Computed values

- ZrAu₂PtO₅ in Pm: r2SCAN crystal density 9.82 g cm⁻³, energy relative to competing phases 83 meV per atom, cohesive energy 5.00 eV atom⁻¹, DOS at the Fermi level 0.13 per eV per atom
- K₂SiP₂ in Ibam: r2SCAN crystal density 2.06 g cm⁻³, cohesive energy 3.24 eV atom⁻¹
- Mg₃Si₄B₆F₄₀ in P3̄: r2SCAN crystal density 2.38 g cm⁻³, energy relative to competing phases 6 meV per atom
- Mn₃TaC in Pm3̄m: r2SCAN crystal density 10.41 g cm⁻³, energy relative to competing phases 295 meV per atom, cohesive energy 5.03 eV atom⁻¹, DOS at the Fermi level 0.52 per eV per atom
- AgCuGa2Se4 in I-4: r2SCAN crystal density 5.58 g cm⁻³, energy relative to competing phases 11 meV per atom, cohesive energy 3.36 eV atom⁻¹
- Mo₃LaN₅ in Pma2: r2SCAN crystal density 7.47 g cm⁻³, energy relative to competing phases -62 meV per atom, cohesive energy 5.93 eV atom⁻¹, DOS at the Fermi level 0.15 per eV per atom
- PtMnO₃ in R3c: r2SCAN+U crystal density 8.92 g cm⁻³, energy relative to competing phases 153 meV per atom
- Ni₂MoSi₂ in P2₁/c: r2SCAN crystal density 7.53 g cm⁻³, energy relative to competing phases 35 meV per atom, cohesive energy 5.33 eV atom⁻¹, DOS at the Fermi level 0.39 per eV per atom
- ZnAlPO in P1: r2SCAN+rVV10 crystal density 3.81 g cm⁻³, energy relative to competing phases 130 meV per atom, cohesive energy 4.46 eV atom⁻¹
- PtNi₇Co₄H in P4/mmm: r2SCAN crystal density 10.39 g cm⁻³, energy relative to competing phases 30 meV per atom, cohesive energy 4.59 eV atom⁻¹, DOS at the Fermi level 0.78 per eV per atom
- MoNbTi₂ZrN₅ in R3m: r2SCAN crystal density 7.11 g cm⁻³, energy relative to competing phases 162 meV per atom, cohesive energy 6.50 eV atom⁻¹, DOS at the Fermi level 0.24 per eV per atom
- In4Sb3 in R3m: r2SCAN+rVV10 crystal density 6.05 g cm⁻³, energy relative to competing phases 70 meV per atom, cohesive energy 2.80 eV atom⁻¹, DOS at the Fermi level 0.28 per eV per atom
- GaCoCr₂ in P4mm: r2SCAN crystal density 7.71 g cm⁻³, energy relative to competing phases 57 meV per atom, cohesive energy 3.67 eV atom⁻¹, DOS at the Fermi level 0.35 per eV per atom
- AuKTe in P6₃/mmc: optB86b-vdW crystal density 6.55 g cm⁻³, energy relative to competing phases -57 meV per atom, DOS at the Fermi level 0.03 per eV per atom
- Ta3AgSi in Cm: r2SCAN crystal density 13.37 g cm⁻³, energy relative to competing phases 88 meV per atom, cohesive energy 6.58 eV atom⁻¹
- TiYN in P4̄2₁m: r2SCAN crystal density 5.09 g cm⁻³, energy relative to competing phases 46 meV per atom, cohesive energy 5.87 eV atom⁻¹, DOS at the Fermi level 0.41 per eV per atom
- WSnSr₂O₆ in P1: r2SCAN crystal density 6.09 g cm⁻³, energy relative to competing phases 130 meV per atom, cohesive energy 5.73 eV atom⁻¹
- Zn₃Pd₄Co in I4/mmm: r2SCAN crystal density 10.20 g cm⁻³, energy relative to competing phases 38 meV per atom, cohesive energy 3.63 eV atom⁻¹, DOS at the Fermi level 0.30 per eV per atom
- RuYClO₆ in P2₁/c: r2SCAN+rVV10 crystal density 4.08 g cm⁻³, energy relative to competing phases 82 meV per atom, cohesive energy 4.80 eV atom⁻¹
- Al(C2N3)(CN2) in Cmcm: r2SCAN+rVV10 crystal density 2.15 g cm⁻³, energy relative to competing phases 278 meV per atom, cohesive energy 5.77 eV atom⁻¹
- Cm6NiTe2 in P-62m: r2SCAN crystal density 11.82 g cm⁻³, energy relative to competing phases 25 meV per atom, cohesive energy 4.25 eV atom⁻¹, DOS at the Fermi level 0.67 per eV per atom
- CuFe₂Ge in P4/mmm: r2SCAN crystal density 8.36 g cm⁻³, energy relative to competing phases 37 meV per atom, cohesive energy 4.29 eV atom⁻¹, DOS at the Fermi level 0.40 per eV per atom
- Ba₂Ge₂Bi in P4/mbm: r2SCAN crystal density 6.43 g cm⁻³, energy relative to competing phases 128 meV per atom, cohesive energy 3.51 eV atom⁻¹, DOS at the Fermi level 0.33 per eV per atom
- InLaSe₃ in Pnma: r2SCAN+rVV10 crystal density 6.54 g cm⁻³, energy relative to competing phases 13 meV per atom, cohesive energy 4.51 eV atom⁻¹; vs measured: InLaSe3 (hexagonal): density 5.78 g/cm³ (directly measured density, not X-ray)